Calculated properties

Q: What does PBE0-D3(BJ)//ωB97X-D3(BJ) give for gas-phase HfF3(OH) fragmentation yielding HfF3 and OH (remark: not checked against measurements)?
A: The energy required to break the bond at T = 0 K is 5.61 eV.

Q: What does r2SCAN-D4//ωB97X-D3(BJ) give for the gas-phase dissociation 1-C4H8 → CH3CHCHCH2 + H (parent molecule: 1-butene) (remark: not checked against measurements)?
A: The energy required to break the bond at T = 0 K is 3.24 eV.

Task: estimate the PBE0-D3(BJ)//ωB97X-D3(BJ) result for the gas-phase dissociation CHClBr → CHCl + Br (remark: not checked against measurements; a ground state's spin is unsure).
Answer: energy required to break the bond at T = 0 K 3.27 eV

Task: estimate the ωB97M-V//ωB97X-D3(BJ) result for the gas-phase dissociation Si(OMe)3(OiPr) → Si(OMe)2(OiPr) + OCH3 (remark: not checked against measurements).
Answer: energy required to break the bond at T = 0 K 5.36 eV

Task: estimate the r2SCAN-D4//ωB97X-D3(BJ) result for the gas-phase dissociation SiOI → SiO + I (remark: not checked against measurements).
Answer: energy required to break the bond at T = 0 K 0.93 eV

Q: What does ωB97M-V//ωB97X-D3(BJ) give for the WCl4(OH2) + Cl channel of gas-phase WCl5(OH2) dissociation (remark: not checked against measurements)?
A: The energy required to break the bond at T = 0 K is 2.55 eV.

Task: estimate the ωB97M-V//ωB97X-D3(BJ) result for the gas-phase dissociation Rh(OH)2 → Rh(OH) + OH (remark: not checked against measurements).
Answer: energy required to break the bond at T = 0 K 3.22 eV

Task: estimate the r2SCAN-D4//ωB97X-D3(BJ) result for the MoCl2 + S channel of gas-phase MoSCl2 dissociation (remark: not checked against measurements).
Answer: energy required to break the bond at T = 0 K 4.78 eV

Q: What does B2GP-PLYP-D3(BJ)//ωB97X-D3(BJ) give for the gas-phase dissociation CoCl2(tmeda) → CoCl(tmeda) + Cl (tmeda: tetramethylethylenediamine) (remark: not checked against measurements)?
A: The energy required to break the bond at T = 0 K is 3.99 eV.

Task: estimate the B2GP-PLYP-D3(BJ)//ωB97X-D3(BJ) result for the gas-phase dissociation Sb(OEt)3 → Sb(OEt)2 + OEt (remark: not checked against measurements; a structure keeps a stray imaginary mode).
Answer: energy required to break the bond at T = 0 K 3.29 eV

Q: What does B2GP-PLYP-D3(BJ)//ωB97X-D3(BJ) give for the gas-phase dissociation AlH3(thf) → AlH3 + THF (thf: tetrahydrofuran) (remark: not checked against measurements)?
A: The energy required to break the bond at T = 0 K is 1.07 eV.

Q: What does B2GP-PLYP-D3(BJ)//ωB97X-D3(BJ) give for the gas-phase dissociation SiMe2(OEt) → SiMe(OEt) + CH3 (remark: not checked against measurements)?
A: The energy required to break the bond at T = 0 K is 2.18 eV.